Calculated properties

diffusion of the pair of substitutional Ta and a vacancy on Si sites along the (112)[1-10] symmetric tilt grain boundary in C11b WSi2 / r2SCAN (remark: not checked against measurements) / activation energy for migration along [11-1] 5.23 eV
ZrC (space group Fm-3m), Mn migration by the interstitial mechanism / RPBE on r²SCAN geometries (remark: not checked against measurements) / E$_{m}$ (3D) 1.02 eV / transition-state solution energy of Mn, highest saddle, vs. elemental bulk Mn 6.58 eV
Ti$_{2}$CN (space group I4$_{1}$/amd), vacancy-mediated Ga diffusion, ordered-alloy cell, substitutional defect at Ti as a complex with a Ti monovacancy / PBEsol on r²SCAN geometries (remark: not checked against measurements; activation energies built on it missed their lab check) / E$_{m}$ (3D) 4.20 eV / maximum saddle-point energy of the dopant-moving jumps, with the lowest dopant–vacancy pair as zero 1.35 eV
TaN (space group P-62m), vacancy-mediated In diffusion, replacing tantalum, with a tantalum-site vacancy as its partner / RPBE on r²SCAN geometries (remark: not checked against measurements; activation energies built on it missed their lab check) / in-plane migration barrier, (001) plane 4.20 eV / upper bound on the migration barrier for three-dimensional diffusion 5.76 eV / maximum saddle-point energy of the dopant-moving jumps, with the lowest dopant–vacancy pair as zero 0.57 eV
Ta$_{4}$N$_{5}$ (space group I4/m), vanadium interstitial migration / RPBE on r²SCAN geometries (remark: not checked against measurements) / E$_{m}$ along [001] 4.70 eV / upper bound on the migration barrier for three-dimensional diffusion 5.00 eV / transition-state solution energy of V, highest saddle, vs. elemental bulk V 5.24 eV
TaB$_{2}$ (space group P6/mmm), vacancy-mediated Mg diffusion, replacing tantalum, with a tantalum-site vacancy as its partner / r2SCAN (remark: not checked against measurements; the ideal crystal is unstable in this method; a structure wasn't relaxed in its final electronic state; activation energies built on it missed their lab check) / in-plane migration barrier, (001) plane 6.45 eV / upper bound on the migration barrier for three-dimensional diffusion 8.65 eV / maximum saddle-point energy of the dopant-moving jumps, with the lowest dopant–vacancy pair as zero 3.00 eV
diffusion of the pair of substitutional Sn and a vacancy on Si sites in bulk fluorite NiSi2 / RPBE (remark: not checked against measurements) / migration energy barrier 1.29 eV
MoC (space group P-6m2), vacancy-mediated Zn diffusion, replacing molybdenum, with a molybdenum-site vacancy as its partner / r2SCAN (remark: not checked against measurements; activation energies built on it missed their lab check) / in-plane migration barrier, (001) plane 2.61 eV / upper bound on the migration barrier for three-dimensional diffusion 3.53 eV / maximum saddle-point energy of the dopant-moving jumps, with the lowest dopant–vacancy pair as zero 1.16 eV
AlTi$_{2}$C (space group P6$_{3}$/mmc), Zn interstitial migration / PBEsol on r²SCAN geometries (remark: not checked against measurements) / in-plane migration barrier, (001) plane 0.35 eV / upper bound on the migration barrier for three-dimensional diffusion 7.07 eV / transition-state solution energy of Zn, highest saddle, vs. elemental bulk Zn 0.83 eV
TiC (space group Fm-3m), Sb migration by the vacancy mechanism, on C's site, paired with a vacancy of C / r2SCAN (remark: not checked against measurements; activation energies built on it missed their lab check) / E$_{m}$ (3D) 3.03 eV / maximum saddle-point energy of the dopant-moving jumps, with the lowest dopant–vacancy pair as zero 1.94 eV
theta-Al$_{2}$O$_{3}$, migration of the Y$_\text{Al}$–V$_\text{Al}$ pair, path: the lowest for long-range travel along one line, charge -3 / r2SCAN (remark: not checked against measurements) / E$_{m}$ 3.10 eV
RuSi (space group Pm-3m), Ti migration by the vacancy mechanism, on Ru's site, paired with a vacancy of Ru / optB86b-vdW on r²SCAN geometries (remark: not checked against measurements; an upper bound; sensitive to the numerical settings; activation energies built on it missed their lab check) / E$_{m}$ (3D) 3.45 eV / maximum saddle-point energy of the dopant-moving jumps, with the lowest dopant–vacancy pair as zero 1.80 eV
Ta$_{5}$N$_{6}$ (space group P6$_{3}$/mcm), Fe interstitial migration / r2SCAN (remark: not checked against measurements; the ideal crystal is unstable in this method; a lower path may be missing; may be a little too low, as the path may rely on the cell's periodic images) / in-plane migration barrier, (001) plane 3.78 eV / upper bound on the migration barrier for three-dimensional diffusion 6.89 eV / transition-state solution energy of Fe, highest saddle, vs. elemental bulk Fe 6.10 eV
diffusion of the interstitial H along the coincidence interface of Si-terminated CoSi2(111) with two sheets of graphene, coincidence lattice of 3:7 surface meshes, azimuthal rotation 10.9°, graphene strained by 0.1% and 0.1% / r²SCAN+rVV10 (remark: the same calculation in r2SCAN missed its lab check; an idealized interface) / activation energy for migration along [-101] 0.65 eV / activation energy for migration along [1-21] 0.65 eV / lowest-direction migration energy relative to bulk 0.43 eV / migration barrier in the easiest direction minus the bulk's, plus the segregation energy -1.00 eV
ZrSiO4 (space group I41/amd), N migration by the interstitial mechanism, path: the lowest for long-range travel, charge -3 / r2SCAN (remark: not checked against measurements) / E$_{m}$ 1.61 eV
diffusion of the interstitial F along the Σ11 (113)[1-10] symmetric tilt grain boundary in fluorite CoSi2 / RPBE (remark: not checked against measurements; some host atoms leave their sites in the lowest form) / activation energy for migration along [33-2] 2.90 eV
NbN (space group P-6m2), vacancy-mediated Rh diffusion, replacing niobium, with a niobium-site vacancy as its partner / r2SCAN (remark: not checked against measurements; activation energies built on it missed their lab check) / in-plane migration barrier, (001) plane 2.78 eV / upper bound on the migration barrier for three-dimensional diffusion 3.71 eV / maximum saddle-point energy of the dopant-moving jumps, with the lowest dopant–vacancy pair as zero 2.73 eV
cubic Sc$_{2}$O$_{3}$ (space group Ia-3), Ar interstitial migration, path: the lowest for long-range travel, charge 0 / PBEsol (remark: not checked against measurements) / E$_{m}$ 2.55 eV / ΔV$_{m}$ (> 0 if the migration barrier rises under compression) 1.5 Å³ / minimum ∂E$_{m}$/∂ε$_{biax}$ over orientations, (001) plane, tensile strain positive -93 meV/% / maximum ∂E$_{m}$/∂ε$_{biax}$ over orientations, (001) plane, tensile strain positive 81 meV/% / lower limit over orientations of the slope of hopping barrier versus tensile strain, uniaxial loading along [110] -81 meV/% / (∂E$_{m}$/∂ε)_max over orientations, uniaxial stress along [110], tension positive 93 meV/%
Ir (space group Fm-3m), vacancy-mediated Bi diffusion, replacing iridium, with an iridium-site vacancy as its partner / r2SCAN (remark: not checked against measurements) / E$_{m}$ (3D) 2.72 eV / maximum saddle-point energy of the dopant-moving jumps, with the lowest dopant–vacancy pair as zero 0.61 eV / binding energy of the solute–vacancy pair (positive values mean binding) 0.90 eV
Ta$_{2}$N (space group P-31m), vacancy-mediated Zn diffusion, replacing tantalum, with a tantalum-site vacancy as its partner / r2SCAN (remark: not checked against measurements; activation energies built on it missed their lab check) / in-plane migration barrier, (001) plane 3.58 eV / upper bound on the migration barrier for three-dimensional diffusion 3.87 eV / maximum saddle-point energy of the dopant-moving jumps, with the lowest dopant–vacancy pair as zero 0.41 eV
AlOs (space group Pm-3m), vacancy-mediated Zn diffusion, replacing osmium, with an osmium-site vacancy as its partner / r2SCAN (remark: not checked against measurements; an upper bound; activation energies built on it missed their lab check) / E$_{m}$ (3D) 3.08 eV / maximum saddle-point energy of the dopant-moving jumps, with the lowest dopant–vacancy pair as zero 2.11 eV
NbB2 (space group P6/mmm), Na migration by the vacancy mechanism, on Nb's site, paired with a vacancy of Nb / PBEsol on r²SCAN geometries (remark: not checked against measurements; activation energies built on it missed their lab check) / in-plane migration barrier, (001) plane 6.59 eV / upper bound on the migration barrier for three-dimensional diffusion 9.01 eV / maximum saddle-point energy of the dopant-moving jumps, with the lowest dopant–vacancy pair as zero 3.17 eV
Al$_{3}$Ru$_{2}$ (space group I4/mmm), vacancy-mediated Pt diffusion, Pt substituting for Al together with an Al vacancy as the initial state, whose lowest-energy solute-vacancy complex places Pt on an Ru site / RPBE on r²SCAN geometries (remark: not checked against measurements; an upper bound; activation energies built on it missed their lab check) / in-plane migration barrier, (001) plane 1.35 eV / upper bound on the migration barrier for three-dimensional diffusion 2.73 eV / maximum saddle-point energy of the dopant-moving jumps, with the lowest dopant–vacancy pair as zero 0.51 eV
diffusion of the N self-interstitial along the Σ5 (001) twist grain boundary in rock-salt TiN / RPBE (remark: not checked against measurements) / activation energy for migration along [310] 1.69 eV / activation energy for migration along [-130] 1.69 eV / lowest-direction migration energy relative to bulk 1.02 eV / migration barrier in the easiest direction minus the bulk's, plus the segregation energy -4.11 eV